DFT results

PET-OMat-S (machine-learned potential) gives a (100)-oriented surface of Sc$_{3}$AsTe (P2$_{1}$/m) (slab thickness = 12.8 Å) a surface energy σ of 0.72 J m-2.
r2SCAN+SOC gives a (100)-oriented surface of Ca$_{2}$Pt$_{2}$Ge (Fdd2) (slab thickness = 9.7 Å) (remark: doubtful: it includes the strain energy of another functional's geometry) a surface energy σ of 1.24 J m-2.
PET-MAD-S 1.6 (machine-learned potential) predicts that a (11-20)-oriented surface of CsAuF$_{6}$ (R-3m) (slab thickness = 12.1 Å) has a surface energy σ of 0.09 J m-2.
GGA-PBEsol gives the (11-20) surface of Al5P2As2Sb (R3m) (6.0 Å film) a surface energy σ of 0.81 J m-2.
HSE predicts that the (100) surface of TiTa2W2Mo4 (C2/m) (12.8 Å film) (remark: doubtful: it includes the strain energy of another functional's geometry) has a surface energy σ of 3.40 J m-2.
r²SCAN gives the (110) surface of Rh2Pt (I4/mmm) (9.5 Å film) a surface energy σ of 2.48 J m-2.
SevenNet-l3i5 (machine-learned potential) predicts that the (110) surface of Rh4NiIn5 (P4/mmm) (6.6 Å film) has a surface energy σ of 0.93 J m-2.
HISS gives a (010)-oriented surface of La$_{3}$GaO (C2/m) (slab thickness = 8.7 Å) (remark: doubtful: it includes the strain energy of another functional's geometry) a surface energy σ of 0.82 J m-2.
LDA predicts that a (11-20)-oriented surface of HfInSe$_{2}$ (R3m) (slab thickness = 3.6 Å) has a surface energy σ of 0.68 J m-2.
r²SCAN gives a (100)-oriented surface of Pt$_{8}$In (I4/mmm) (slab thickness = 12.6 Å) a surface energy σ of 2.12 J m-2.
sX-LDA gives a (11-20)-oriented surface of BaPdP (P-6m2) (slab thickness = 10.4 Å) (remark: doubtful: it includes the strain energy of another functional's geometry) a surface energy σ of 0.92 J m-2.
HSEsol gives a (010)-oriented surface of CuIn$_{3}$ (P2$_{1}$/m) (slab thickness = 3.9 Å) (remark: doubtful: it includes the strain energy of another functional's geometry) a surface energy σ of 0.97 J m-2.
GGA-PBEsol gives a (110)-oriented surface of Ba$_{2}$LaAu (P4mm) (slab thickness = 11.1 Å) a surface energy σ of 0.49 J m-2.
GGA-PBEsol gives a (010)-oriented surface of Ba$_{6}$Mg$_{2}$In (Fmmm) (slab thickness = 14.9 Å) a surface energy σ of 0.28 J m-2.
r²SCAN gives the (11-20) surface of La2RuAlO6 (R-3) (5.5 Å film) a surface energy σ of 1.07 J m-2.
MACE-MPA-0 (machine-learned potential) gives the (110) surface of Sr5N2Se2 (C2/m) (9.2 Å film) a surface energy σ of 0.48 J m-2.
PET-OMAD-S (machine-learned potential) gives a (100)-oriented surface of Cd$_{2}$SnGeAs$_{4}$ (I-4) (slab thickness = 9.0 Å) a surface energy σ of 0.58 J m-2.
PET-OMat-S (machine-learned potential) predicts that a (110)-oriented surface of RhPtGe (F-43m) (slab thickness = 8.1 Å) has a surface energy σ of 1.47 J m-2.
GGA-PBEsol predicts that a (001)-oriented surface of Sc$_{3}$Zn$_{4}$Al$_{2}$ (C2/m) (slab thickness = 21.8 Å) has a surface energy σ of 1.31 J m-2.
PET-OMat-S (machine-learned potential) predicts that a (100)-oriented surface of ScAsS (P4/nmm) (slab thickness = 5.5 Å) has a surface energy σ of 1.08 J m-2.
PET-MAD-S 1.6 (machine-learned potential) predicts that a (10-10)-oriented surface of Mg$_{3}$Y$_{4}$Bi (R-3m) (slab thickness = 7.7 Å) has a surface energy σ of 1.04 J m-2.
WC gives a (001)-oriented surface of HfIn$_{2}$ (I4$_{1}$/amd) (slab thickness = 6.7 Å) (remark: doubtful: it includes the strain energy of another functional's geometry) a surface energy σ of 1.40 J m-2.
HSE gives a (100)-oriented surface of SrBe$_{2}$PAs (I4mm) (slab thickness = 3.7 Å) (remark: doubtful: it includes the strain energy of another functional's geometry) a surface energy σ of 0.58 J m-2.
PET-OMat-S (machine-learned potential) gives a (110)-oriented surface of VAu$_{3}$ (P4/nmm) (slab thickness = 6.6 Å) a surface energy σ of 1.09 J m-2.
r²SCAN gives a (010)-oriented surface of SnTiO$_{3}$ (P2$_{1}$/m) (slab thickness = 5.6 Å) a surface energy σ of 0.70 J m-2.
r2SCAN+SOC predicts that the (010) surface of RuRh2Pt6 (C2/m) (5.8 Å film) (remark: doubtful: it includes the strain energy of another functional's geometry) has a surface energy σ of 2.31 J m-2.
GGA-PBEsol gives a (101)-oriented surface of Nb$_{4}$WSi$_{3}$ (I4/mcm) (slab thickness = 9.0 Å) a surface energy σ of 2.55 J m-2.
HSE gives a (110)-oriented surface of AgIn$_{4}$ (I4/m) (slab thickness = 14.6 Å) (remark: doubtful: it includes the strain energy of another functional's geometry) a surface energy σ of 0.47 J m-2.
GGA-PBEsol gives a (001)-oriented surface of EuIn$_{2}$Ir$_{4}$Ge$_{4}$ (I-42m) (slab thickness = 8.7 Å) a surface energy σ of 1.76 J m-2.
HSE gives a (100)-oriented surface of Zr$_{2}$ZnAl (I4/mmm) (slab thickness = 4.3 Å) (remark: doubtful: it includes the strain energy of another functional's geometry) a surface energy σ of 1.72 J m-2.
PET-OMat-S (machine-learned potential) gives a (10-10)-oriented surface of MgCuP (P6$_{3}$mc) (slab thickness = 3.4 Å) a surface energy σ of 1.01 J m-2.
EAM (force field) predicts that a (10-11)-oriented surface of FeNi$_{6}$ (R-3) (slab thickness = 4.1 Å) has a surface energy σ of 2.07 J m-2.